Computed values

r²SCAN on r²SCAN+rVV10 geometries run on wurtzite AlN with Nd replacing Al at the 180° domain wall on (11-20), armchair inversion domain wall, charge state q = 0, areal defect density 1/(107 Å²), flat-wall motion (remark: not checked against measurements) finished: migration barrier for the domain-wall step through the defect, easier direction = 1.875 eV, harder-direction activation barrier for a domain-wall step across the defect = 1.875 eV, overall migration barrier of the domain wall past the defect in the easier direction = 2.247 eV, highest overall energy barrier for domain-wall motion past the defect in the harder direction = 2.247 eV, domain-wall motion barrier without the defect, for the same wall area = 2.048 eV
PBEsol on r²SCAN+rVV10 geometries run on 180° domain wall on (10-10) in wurtzite-type AlN containing a N vacancy, zigzag IDB* held planar during migration, -2% biaxial strain normal to the polar axis, one defect in charge state +1 per 92 Å² of boundary (remark: not checked against measurements; uncorrected for its images' field, which can attract the wall) finished: migration barrier for the domain-wall step through the defect, easier direction = 3.029 eV, harder-direction activation barrier for a domain-wall step across the defect = 3.303 eV, overall migration barrier of the domain wall past the defect in the easier direction = 3.814 eV, highest overall energy barrier for domain-wall motion past the defect in the harder direction = 3.829 eV
LDA on r²SCAN+rVV10 geometries run on vacancy of oxygen at the 180-degree domain wall on (010) in polar orthorhombic (Pca21) HfO2, tetragonal order reversed and polar layers in registry across the DW (local Pbca structure), defect charge 0, site (0.25, 0.75, 0.25) of the nonpolar reference cell, O site coordination 3, 1 defect/53 Å² of DW, DW propagation by O displacement across the cation plane (remark: not checked against measurements) finished: migration barrier for the domain-wall step through the defect, easier direction = 0.729 eV, harder-direction activation barrier for a domain-wall step across the defect = 0.791 eV, overall migration barrier of the domain wall past the defect in the easier direction = 0.884 eV, highest overall energy barrier for domain-wall motion past the defect in the harder direction = 0.899 eV, domain-wall motion barrier without the defect, for the same wall area = 0.840 eV
r²SCAN+rVV10 run on substitutional Nb atom occupying the Li site at the (11-20) wall between 180° domains in R3c LiNbO3, on the Y wall with the defect in charge state +4 at (0.25, 0.25, 0.25) of the paraelectric parent's rhombohedral cell, one defect every 82 Å² of wall (remark: not checked against measurements; uncorrected for its images' field, which can attract the wall) finished: migration barrier for the domain-wall step through the defect, easier direction = 1.215 eV, harder-direction activation barrier for a domain-wall step across the defect = 1.227 eV, overall migration barrier of the domain wall past the defect in the easier direction = 1.258 eV, highest overall energy barrier for domain-wall motion past the defect in the harder direction = 1.340 eV
r²SCAN on r²SCAN+rVV10 geometries run on Zr in place of Hf at the 180° domain wall on (010) in polar orthorhombic (Pca21) Hf0.5Zr0.5O2, with the tetragonal pattern reversed and the polar layers in register, which is locally Pbca, cations ordered in planes that alternate along c, charge 0, defect at (0, 0, 0) of the non-polar parent's cell, one defect per 53 Å² of wall, wall moving with oxygen crossing the cation plane (remark: not checked against measurements) finished: migration barrier for the domain-wall step through the defect, easier direction = 0.775 eV, harder-direction activation barrier for a domain-wall step across the defect = 0.781 eV, overall migration barrier of the domain wall past the defect in the easier direction = 0.780 eV, highest overall energy barrier for domain-wall motion past the defect in the harder direction = 0.782 eV, domain-wall motion barrier without the defect, for the same wall area = 0.774 eV
r²SCAN on r²SCAN+rVV10 geometries run on Mg_Al–O_N pair at the 180° (21-30) domain wall in wurtzite AlN, IDB*-type boundary kinked every 2½ cells, advancing by displacement of its kinks, defect in the 0 charge state occupying (0.333, 0.667, 0) and (0.333, 0.667, -0.5) of the non-polar parent structure's cell, 82 Å² of wall per defect (remark: not checked against measurements) finished: migration barrier for the domain-wall step through the defect, easier direction = 0.526 eV, harder-direction activation barrier for a domain-wall step across the defect = 0.820 eV, overall migration barrier of the domain wall past the defect in the easier direction = 1.225 eV, highest overall energy barrier for domain-wall motion past the defect in the harder direction = 1.615 eV, domain-wall motion barrier without the defect, for the same wall area = 1.027 eV
r²SCAN on r²SCAN+rVV10 geometries run on wurtzite ZnO with La replacing Zn at the 180° domain wall on (21-30), IDB* wall with one kink per 2.5 unit cells, moving by kink propagation, q = +1, wall area per defect 89 Å² (remark: not checked against measurements; uncorrected for its images' field, which can attract the wall) finished: migration barrier for the domain-wall step through the defect, easier direction = 0.230 eV, harder-direction activation barrier for a domain-wall step across the defect = 0.241 eV, overall migration barrier of the domain wall past the defect in the easier direction = 0.580 eV, highest overall energy barrier for domain-wall motion past the defect in the harder direction = 0.612 eV
HSE06 on r²SCAN+rVV10 geometries run on Ge in place of Zr at the 180° domain wall on (010) in polar orthorhombic (Pca21) ZrO2, with the tetragonal pattern reversed and the polar layers in register, which is locally Pbca, charge 0, defect at (0, 0, 0) of the non-polar parent's cell, one defect per 54 Å² of wall, wall moving with oxygen crossing the cation plane (remark: not checked against measurements) finished: migration barrier for the domain-wall step through the defect, easier direction = 0.511 eV, harder-direction activation barrier for a domain-wall step across the defect = 1.013 eV, overall migration barrier of the domain wall past the defect in the easier direction = 1.269 eV, highest overall energy barrier for domain-wall motion past the defect in the harder direction = 1.269 eV, domain-wall motion barrier without the defect, for the same wall area = 0.768 eV
PBEsol on r²SCAN+rVV10 geometries run on O in place of N at the 180° domain wall on (11-20) in wurtzite AlN, the armchair inversion boundary, charge +1, one defect per 107 Å² of wall, wall moving held flat (remark: not checked against measurements; uncorrected for its images' field, which can attract the wall) finished: migration barrier for the domain-wall step through the defect, easier direction = 1.799 eV, harder-direction activation barrier for a domain-wall step across the defect = 1.799 eV, overall migration barrier of the domain wall past the defect in the easier direction = 1.982 eV, highest overall energy barrier for domain-wall motion past the defect in the harder direction = 1.982 eV
r²SCAN on r²SCAN+rVV10 geometries run on wurtzite GaN with Mg replacing Ga at the 180° domain wall on (21-30), IDB* wall with one kink per 2.5 unit cells, moving by kink propagation, q = -1, wall area per defect 87 Å² (remark: not checked against measurements; uncorrected for its images' field, which can attract the wall) finished: migration barrier for the domain-wall step through the defect, easier direction = 1.056 eV, harder-direction activation barrier for a domain-wall step across the defect = 1.060 eV, overall migration barrier of the domain wall past the defect in the easier direction = 1.226 eV, highest overall energy barrier for domain-wall motion past the defect in the harder direction = 1.280 eV
LDA on r²SCAN+rVV10 geometries run on Ca substituting for Hf at the 180° domain wall on (010) in ferroelectric orthorhombic (Pca2_1) Hf0.5Zr0.5O2, Pbca-type DW (tetragonal-mode reversal, no polar-layer shift), alternating (001) cation planes, charge state -2, defect site (0, 0, 0) of the nonpolar parent, 53 Å² of DW per defect, DW migration with O crossing the cation plane (remark: not checked against measurements; uncorrected for its images' field, which can attract the wall) finished: migration barrier for the domain-wall step through the defect, easier direction = 0.833 eV, harder-direction activation barrier for a domain-wall step across the defect = 0.896 eV, overall migration barrier of the domain wall past the defect in the easier direction = 0.879 eV, highest overall energy barrier for domain-wall motion past the defect in the harder direction = 0.938 eV
PBEsol on r²SCAN+rVV10 geometries run on Sc in place of Al at the 180° domain wall on (21-30) in wurtzite AlN, an IDB* with a kink every 2½ cells, whose step moves those kinks, at -2% biaxial strain across the polar axis, charge 0, one defect per 81 Å² of wall (remark: not checked against measurements) finished: migration barrier for the domain-wall step through the defect, easier direction = 0.999 eV, harder-direction activation barrier for a domain-wall step across the defect = 1.013 eV, overall migration barrier of the domain wall past the defect in the easier direction = 1.249 eV, highest overall energy barrier for domain-wall motion past the defect in the harder direction = 1.264 eV, domain-wall motion barrier without the defect, for the same wall area = 1.161 eV